{"compound": "Rb2PbF4", "space_group": "I4/mmm", "method": "HSE06", "calculated least direct gap [eV]": 4.68}
{"compound": "TiLuNa3O5", "space_group": "C2/m", "method": "HSE06", "calculated least direct gap [eV]": 4.64, "density [g/cm³]": 5.20, "energy above competing phases [meV/atom]": 44}